Calculated properties

formula	space group	system	theory	density of states within about 0.4 eV of the Fermi level [states/eV per atom]
monoclinic Ga$_{5}$Zn$_{2}$Ti$_{5}$	C2/m	neutral Zn vacancy defect, supercell size: 36 atoms	DFT-PBEsol	0.681
A15 PdV$_{3}$	-	Sn-on-vanadium substitution, 1-in-24 replacement	r2SCAN+SOC	1.160
Pt2AgSn4	R-3m	Sb substituting for Sn (4-fold site), 1 in 16	r2SCAN-L	0.368
monoclinic Sn$_{16}$Ga$_{2}$Ag$_{9}$	Cm	well-separated dopants	r2SCAN+SOC	0.377